First-principles data

According to GGA-PBEsol, the NbW (100) surface (space group Cmmm, orthorhombic) (4.8 Å film) has a vacuum work function of 3.80 eV.
According to GGA-PBE, the (10-11) surface of rhombohedral Sb (space group R-3m) (7.2 Å film) has a vacuum work function of 4.46 eV. Experiment gives Sb (R-3m) a work function of 4.7 eV.
At the r²SCAN level, a (101) surface slab of Th2Cu (about 9 Å thick, with Ag for the outermost Cu) shows a vacuum work function of 3.41 eV.
According to PW91, the Si2CGe (11-20) surface (space group R3m, rhombohedral) (7.0 Å film) has a vacuum work function of 4.58 eV.
At the PBE+D3(BJ) level, the monoclinic AgO (001) surface (8.1 Å film) shows a vacuum work function of 5.97 eV.
According to DFT-LDA, a freestanding sheet of SnMoS2Se2 (space group Cm, monoclinic) (2 layers) has a vacuum work function of 5.74 eV.
At the optB88-vdW level, the CoPd (100) surface (space group Pmmn, orthorhombic) (4.0 Å film) shows a vacuum work function of 4.47 eV.
At the GGA-PBEsol level, the W3GeSi5 (100) surface (space group Fmm2, orthorhombic) (6.8 Å film) shows a vacuum work function of 4.43 eV.